Calculated properties

reaction SiH3Cl* → SiH3* + Cl* on Si-terminated PtSi(011) (axes b < a < c) precovered with 3.8 CH2CHCH2 per nm², cell cross-section 1.58 nm^2
functional: rev-vdW-DF2
remark: the barrier may be too high, as the path starts above the reactants' lowest state
TS Si···Cl distance (bond cleavage): 2.31 Å
ν$_{imag}$ of the transition state (magnitude, slab frozen): 205 1/cm
q$_{Bader}$(ads) at the TS: -0.16 e
ZPE difference between transition state and initial state: -0.03 eV

the reaction (CH3)2NNH2* → N(CH3)2* + NH2* on Rh(111) precovered with 3.0 CH2CHCH2 per nm², 1.01 nm² cell
functional: optB88-vdW//rev-vdW-DF2
remark: the same calculation in rev-vdW-DF2 missed its lab check on clean surfaces' barriers
forward barrier E$_{a}$,fwd, referenced to the adsorbed reactant: 0.42 eV
change in transition-state energy from the clean surface, with both energies relative to the gas: 0.82 eV

clean Cu(111) surface, surface Cu atom (bonded to 9 Cu, and to In of the adsorbate; level with the adsorbate-free surface's top heavy atom; one of 3 alike) beside intact adsorbed InCp, adsorption density 1.14 nm⁻²
functional: r²SCAN ΔSCF on r²SCAN+rVV10 geometries
remark: its lab check passed, but had no case like this
Cu 2p3/2 core-level binding energy relative to E$_{F}$ (calibrated against one experimental peak): 932.86 eV
Cu 2p3/2 core-level shift with respect to the substrate line: 0.06 eV
initial-state contribution to the Cu 2p3/2 core-level shift relative to the substrate peak: 0.01 eV
Cu 2p3/2 XPS shift due to final-state effects, measured from the substrate's own peak: 0.05 eV

ferroelectric orthorhombic HfO$_{2}$, complex of hydrogen at an interstitial site and carbon substituting for oxygen, charge 0, spin 1/2, on the O site with 3 Hf at a mean 2.10 Å, about C1 symmetry, nucleus: Hf with 6 O at 2.07 to 2.22 Å, 1 C at 2.14 Å and 1 H at 2.55 Å, 2.14 Å from the atom with the most spin
functional: hybrid DFT (HSE06)
remark: this charge is never the stable one; the electron may be partly the host's own; the isotropic part lacks core polarization
Hf-177 isotropic HFCC: -26.2 MHz
axial part (A∥ − A$_{iso}$)/2 of the ¹⁷⁷Hf hyperfine tensor: 1.16 MHz

cubic ordered Mg$_{0.25}$Zn$_{0.75}$Se in P-43m, cubic, germanium substituting for selenium, ordered phase of the alloy, optimal growth conditions for incorporation, chemical potentials of 0 eV (Ge) and -1.7 eV (Se) relative to their elemental references
functional: r²SCAN with HSE06 band edges
remark: not checked against measurements
E$_{f}$(q = +3, E$_{F}$ = E$_{VBM}$): 0.59 eV
E$_{f}$(q = +2, E$_{F}$ = E$_{VBM}$): 1.03 eV
E$_{f}$(q = +1, E$_{F}$ = E$_{VBM}$): 1.67 eV
E$_{f}$(q = 0, E$_{F}$ = E$_{VBM}$): 2.42 eV
E$_{f}$(q = -1, E$_{F}$ = E$_{VBM}$): 3.92 eV
E$_{f}$(q = -2, E$_{F}$ = E$_{VBM}$): 6.50 eV

gas-phase dissociation Te(NMe2)(OH)⁺ → Te(OH) + NMe2⁺ (rearranged)
functional: ωB97M-V//ωB97X-D3(BJ)
remark: not checked against measurements
dissociation energy D_0: 0.14 eV

loss of one H atom from adsorbed CH$_{3}$CH$_{2}$I to the Ru(0001) surface, leaving CH$_{3}$CHI* and H*, at a CH$_{2}$CHCHCH$_{2}$ precoverage of 2.0 per nm², cell cross-section 1.02 nm^2
functional: rev-vdW-DF2
remark: this method missed its lab check on clean surfaces' barriers; only an estimate, as no saddle converged; the clean surface's value is doubtful; further bonds break past the saddle; the top lies below the separated reactants or products
change in transition-state energy from the clean surface, with both energies relative to the gas: 0.66 eV

clean Mo(110) surface, band of the umbrella of CH3 bonded to C (mixed with the antisymmetric deformation of CH3 bonded to C; the higher in wavenumber of 2 such; one mode per cell) at the reacting site before the step Et* → CH2=CH2* + H* (earlier: Et is adsorbed alone), supercell cross-section 1.1 nm²
functional: DFT (PBEsol)
remark: not checked against measurements
IR intensity per cell with the field normal to the surface: 2.7 km/mol

hydroxylated monoclinic ZrO$_{2}$ (-111) facet with 4.5 μ-OH groups per nm², F atom (bonded to Xe) of intact adsorbed XeF2, adsorption density 0.75 nm⁻²
functional: r²SCAN ΔSCF on r²SCAN+rVV10 geometries
remark: not checked against measurements; at best metastable, as a reacted form is lower
ΔBE_initial(F 1s) vs. F bonded to Xe in XeF$_{2}$(g): 0.53 eV

SiO$_{2}$ (amorphous, free surface OH: 1.4 nm⁻²), etch step (*O)3Si(OH) + H2O(g) + H2O(g) → (*O)2Si(OH)2 + *OH + H2O(g) (H2O breaking the Si-O back bond, with a second H2O as the proton's relay), initial coordination shell of the reacting Si: 4 O at 1.62, 1.63, 1.65 and 1.66 Å, scissile bond 1.66 Å, supercell area 1.45 nm²
functional: r²SCAN+rVV10
remark: one patch of a glass that a learned potential made; one site of one small amorphous model; the surface is metastable, as it has a lower form
Si-O distance at the transition state (a bond that the reaction forms): 1.74 Å
transition-state O-H distance, shorter of the two bonds made: 1.29 Å
transition-state O-H distance, longer of the two bonds made: 1.63 Å
O···H distance in the TS, shorter of the two bonds that break: 1.01 Å
transition-state O-H bond length, longer of the two bonds broken: 1.13 Å
silicon–oxygen separation in the transition state for the bond that breaks: 2.14 Å

Si, complex of a substitutional gallium dopant and a substitutional gold dopant, charge -1, spin 1/2, about Cs symmetry, nucleus: Si with 3 Si at 2.32 to 2.36 Å and 1 Au at 2.36 Å, 4.1 Å from the atom with the most spin
functional: r²SCAN on HSE06 geometries
remark: rough, as it's sensitive to the k-mesh; the isotropic part lacks core polarization
isotropic HFCC of ²⁹Si: 27.7 MHz
b(²⁹Si) (A∥ = a + 2b): 1.91 MHz

bare Ni(111), C atom (in C2H5; bonded to 3 H and C) of the adsorbed product of the step ZnEt2 → ZnEt* + Et*, coverage 1.20 per nm²
functional: r²SCAN ΔSCF on r²SCAN+rVV10 geometries
remark: its lab check passed, but had no case like this; the product may have lower forms
C 1s core-level binding energy relative to E$_{F}$ (calibrated against one experimental peak): 284.37 eV

Ga vacancy near the interface of Si$_{3}$N$_{4}$ on polar Al$_{0.25}$Ga$_{0.75}$N, 5.8 Å deep in Al$_{0.25}$Ga$_{0.75}$N, measured from interface 1 (metal-polar (0001) face of Al$_{0.25}$Ga$_{0.75}$N against Si$_{3}$N$_{4}$), 4 N neighbours
functional: DFT (r2SCAN)
remark: one site in one model; a metastable level in HSE06; the defect moves or rebonds away from this site; the same calculation in HSE06 missed its lab check
(+3/0) charge transition level above the VBM of Al$_{0.25}$Ga$_{0.75}$N: 0.45 eV

monolayer MoS$_{2}$ with 5.7 F per nm² added, recoil ejection of MoF6S2 from the surface, entire MoF$_{6}$S$_{2}$ fragment knocked perpendicularly away from the surface, initially held by 1 Mo–S bond with its Mo atom 2.59 Å lower than the highest atom, lateral cell area 1.40 nm², 0 K
functional: DFT (r2SCAN)
initial length of the Mo–S bond to the surface: 2.76 Å
length of the group's internal Mo-S bond before the kick: 2.68 Å
pre-kick mean Mo-F bond length in the group: 1.88 Å
S-S bond length within the group (before the kick): 1.87 Å
length of the group's internal F-S bond before the kick: 1.65 Å
total Bader charge of the group before recoil: -0.28 e

amorphous 1:2:1 indium-gallium-zinc oxide, O atom (neighbours Ga at 1.83 Å (which has 4 O), In at 2.10 Å (5 O), In at 2.16 Å (5 O)), no defects, quench #7
functional: LAK ΔSCF on r²SCAN geometries
remark: not checked against measurements; a learned potential made the glass
XPS chemical shift ΔE$_{b}$ of the O 1s level relative to its mean in the defect-free film: -0.19 eV

amorphous 1:1:4 indium-gallium-zinc oxide, Zn atom (bonded to 4 O; 3.71 Å from the defect) at an O vacancy with one H 3.6 Å away (charge -1; as H on metal; the missing O was bonded to 2 In and 2 Zn; the metals nearest to the vacant site are In at 1.8 Å, In at 2.1 Å, Zn at 2.3 Å, Zn at 2.4 Å and In at 3.5 Å)
functional: LAK on r²SCAN geometries
remark: such values missed their lab check; a learned potential made the glass; it may ionize in a larger cell; metals trap two of the electrons, and in HSE06 such forms are almost never as stable as charge +1
⁶⁷Zn quadrupolar coupling constant C_Q: 28.1 MHz

clean a-Al$_{2}$O$_{3}$, reaction AlCl3* + TMEDA(g) → AlCl3(TMEDA)* (TMEDA = tetramethylethylenediamine) at a top Al atom (originally bonded to 3 O), 1.11 nm^2 surface supercell
functional: r²SCAN+rVV10
remark: not checked against measurements; a state may be metastable; crowded by its periodic images; one patch of a glass that a learned potential made
ΔE of ligand uptake: -0.95 eV

amorphous In-Ga oxide (In:Ga = 1:2), In atom (neighbours O at 2.08, 2.12, 2.12, 2.17 and 2.33 Å; nearest metal In at 3.18 Å; 2.23 Å from the defect) at an O vacancy with one H 3.7 Å away (charge 0; as H on metal; the missing O was bonded to 3 Ga; the metals nearest to the vacant site are Ga at 1.7 Å, In at 2.2 Å, In at 2.3 Å, In at 3.0 Å and Ga at 3.4 Å)
functional: DFT (r2SCAN)
remark: not checked against measurements; a learned potential made the glass; this method's Ga and In couplings were 30 to 70% too small in two measured radicals; the isotropic part lacks core polarization; this form is never the stable one in HSE06
A$_{iso}$(¹¹⁵In): 372 MHz
principal value of A(¹¹⁵In) with the smallest magnitude: 351 MHz
principal value of A(¹¹⁵In) with the second-largest magnitude: 353 MHz
¹¹⁵In hyperfine coupling tensor principal component (largest in magnitude): 411 MHz

Hf$_{0.5}$Zr$_{0.5}$O$_{2}$ (polar orthorhombic Pca2₁) doped with Zn on 3.12% of the cation sublattice and charge-balanced by vacancies on 1.56% of O sites, (111) film, +2% biaxial strain, one Zr$_{16}$Hf$_{15}$ZnO$_{63}$ SQS, lowest-barrier unconstrained switching path found, 32 f.u.
functional: r²SCAN+rVV10
remark: not checked against measurements
ferroelectric switching barrier: 22.4 meV per formula unit

diamond-cubic Ge in Fd-3m, Si on Ge's site next to interstitial F, at the measured lattice, charge +1, C1 symmetry, local vibrational mode: the 3rd highest of 4, an asymmetric Ge-Si-Ge stretch
functional: DFT (r2SCAN)
harmonic wavenumber ν̃: 412 1/cm
harmonic mode frequency ω (64-site supercell, Brillouin zone sampled at one point): 407 1/cm
wavenumber ν̃ in the harmonic approximation (Si-30 replacing Si-28 on the defect's Si site): 401 1/cm

O1 Zn1, complex of the zinc vacancy and sulfur substituting for oxygen, charge +1, spin 1/2, about C1 symmetry, nucleus: O with 1 S at 1.63 Å and 2 Zn at 2.09 to 2.14 Å, 1.63 Å from the atom with the most spin
functional: r²SCAN on HSE06 geometries
e²qQ/h for ¹⁷O: -10.3 MHz
N↑ − N↓ in the atom's Voronoi cell: 0.088 electrons

the aqueous cleavage of the Si-N bond of SiF3-N(CH3)2 (a cluster model of SiCN) by F⁻, 3 further explicit waters, etchant at 1 mol/L, associative path
functional: r²SCAN-D4/SMD//B3LYP-D4
remark: this method missed its lab check
G$_{rel}$ of the reactant complex (RC) at 25 °C, with the infinitely separated reactants set to zero: 35.6 kJ/mol
relative free energy ΔG of the adduct IM1 at 25 °C (separated reactants taken as zero): -14.4 kJ/mol
ΔG(IM2) relative to isolated reactants (adduct, T = 25 °C): 4.5 kJ/mol
ΔG(INT3, adduct) vs. separated reactants at 25 °C: -80.8 kJ/mol
Gibbs free energy of the fourth transition state (Si-N bond cleavage) relative to the separated reactants at 25 °C: -44.7 kJ/mol
free energy of the product complex with respect to the isolated reactants at 25 °C: -86.6 kJ/mol

amorphous Si$_{2}$N$_{2}$O with 1.7 × 10¹⁴ NH$_{2}$/cm², 3.4 × 10¹⁴ OH/cm² and 3.4 × 10¹⁴ NH/cm², etch step (*NH)2(*O)SiF + HCl(g) → (*NH)2SiClF + *OH (HCl breaking the Si-O back bond), site: Si, initial bonds (Å): F 1.59, O 1.64, N 1.69, N 1.71, bond broken: 1.64 Å, cell area: 1.18 nm²
functional: transition-state theory on RPBE//r²SCAN+rVV10
remark: r2SCAN+rVV10 missed its lab check on barriers; a higher saddle may lie on the way; its edge-sharing tetrahedra may be unusually reactive; one patch of a glass that a learned potential made; one site of one small amorphous model; the surface is metastable, as it has a lower form
log₁₀[r(1 Torr, 250 °C)/s⁻¹] for reaction from the gas phase (r per free site): -14.7
log₁₀[r(1 Torr, 600 °C)/s⁻¹] for reaction from the gas phase (r per free site): -7.7

2% biaxially compressed free-standing ML 2H-WSe$_{2}$ containing one Ta_W defect
functional: r²SCAN+rVV10
remark: depends on the cell's size; such values missed their lab check
charge-state transition level (0/1-) referenced to the VBM: 0.46 eV
charge-state transition level (0/1-) under the CBM: 1.31 eV
position of the 0/-1 defect transition level relative to E$_{vac}$: -4.81 eV

As1 Ga1, complex of the gallium vacancy and zinc substituting for gallium, spin-polarized, total moment 1 μB at charge state -1 and 0 μB at charge state -2
functional: hybrid DFT (HSE06)
remark: the same atoms are lower as another defect; the spin is unsure; the pair isn't bound at some charges; such values missed their lab check
accepting-mode phonon energy ħΩ for charge state -1, along the -1/-2 configuration coordinate: 11 meV
Franck–Condon energy E$_{FC}$ in final charge state -2, from the ground-state geometry of initial charge state -1: 0.21 eV
mean number of phonons emitted (Huang–Rhys factor) on relaxing in charge state -2 from the charge -1 geometry: 17
accepting-mode phonon energy ħΩ for charge state -2, along the -1/-2 configuration coordinate: 12 meV
photoluminescence linewidth at 0 K for recombination of a conduction-band electron with the defect in charge state -1: 0.13 eV

(-111) surface of HfF$_{4}$, reaction Hf(NMe2)2* + F* + Ga(NMe2)3(g) → Hf(NMe2)3* + GaF(NMe2)2(g) at a top Hf atom (originally bonded to 6 F), 1.78 nm^2 surface supercell
functional: r²SCAN+rVV10
remark: not checked against measurements; a state may be metastable
ΔE of ligand uptake: 0.38 eV

thermal ALD of Ni2Si on Ni-terminated δ-Ni2Si(100) (axes b < a < c) from NiCp2, then SiHCl3, then H2, doses: 10 Pa for 2 s then 100 Pa for 10 s then 100 Pa for 10 s, with 5 s purges
functional: a mean-field microkinetic model on r²SCAN+rVV10//rev-vdW-DF2 (worse than guessing on published processes)
remark: this model missed its lab check; the model has no sink for the precursor's carbon, so any that stays limits growth; some by-products' volatility is assumed; no growth of Ni2Si; that may be false, as this functional puts deposition too far uphill; the amount may depend on the film's assumed reach
net Si GPC at 100 °C: 0.00 atoms/nm²

gas-phase protolysis Pt(acac)2 + H2O2 → Pt(acac)(OOH) + Hacac, Hacac: acetylacetone (enol), acac: acetylacetonate
functional: transition-state theory with Eckart tunneling on ωB97M-V//ωB97X-D3(BJ)
remark: this method missed its lab check on rates; in ωB97M-V at 300 °C it's limited by the products' separation, so only an upper bound; part of the path wasn't followed, so the barrier may be higher; a far lower saddle may exist; a second search found a slower path, over a saddle
high-pressure-limit log₁₀(reaction efficiency per collision) at 100 °C: -15.9
high-pressure-limit log₁₀(reaction efficiency per collision) at 200 °C: -12.0
high-pressure-limit log₁₀(reaction efficiency per collision) at 300 °C: -9.6
high-pressure-limit log₁₀(reaction efficiency per collision) at 400 °C: -8.1

zirconium at the coincidence-lattice interface of rhodium (111) with the aluminum-terminated (0001) face of α-phase Al$_{2}$O$_{3}$, energetically preferred site, 0.75 nm² of interface per solute atom, 3:1 surface cells matched at 30°, mismatch strain of -2.2% and -2.2% taken up by Al$_{2}$O$_{3}$
functional: DFT (r2SCAN)
remark: an idealized interface, with no sites tried inside the Al2O3; a lower structure may exist; a lower, rearranged form isn't counted; the host has moments that may be an artifact
d$_{min}$(Zr-Rh) at the Zr solute: 2.71 Å
net Bader charge of the Zr solute: 1.75 e
Voronoi volume V$_{V}$ of solute Zr: 14.4 Å^3

reduced-density amorphous InGaZnO$_{4}$ (ρ = 4.75 g cm⁻³), O atom (neighbours Ga at 1.80 Å (which has 4 O), Zn at 1.95 Å (4 O), In at 2.13 Å (5 O)), no defects, quench #7, broadening = 1 eV, energy calibrated to expt. ZnO peak
functional: r²SCAN with a full core hole
remark: such values missed their lab check; a learned potential made the glass
onset energy of the oxygen K-edge NEXAFS spectrum at the 0.25 Mb level: 531.86 eV
centroid energy of the O K-edge absorption spectrum between 528 and 548 eV: 538.56 eV
position of the 1st of 2 absorption peaks at the O K edge: 535.9 eV
energy position of oxygen K-edge XANES peak 2 of 2: 542.0 eV

In1 P1, complex of silicon substituting for indium and carbon substituting for phosphorus, charge 0, C3v symmetry, local vibrational mode: the 3rd highest of 6 found about its light atoms, 2-fold degenerate
functional: DFT (r2SCAN)
remark: further local modes may be missing
harmonic wavenumber ν̃: 362 1/cm
harmonic mode frequency ω (64-site supercell, Brillouin zone sampled at one point): 365 1/cm
vibrational frequency in the harmonic approximation with the defect's C labelled as ¹³C rather than ¹²C: 362 1/cm
wavenumber ν̃ in the harmonic approximation (Si-30 replacing Si-28 on the defect's Si site): 356 1/cm

the gas-phase ion-pair formation e⁻ + SeCl(OtBu) → Se(OtBu)⁺ + Cl⁻ + e⁻
functional: CCSD(T)//ωB97X-D3(BJ)
remark: not checked against measurements
thermochemical threshold E$_{th}$(0 K): 7.33 eV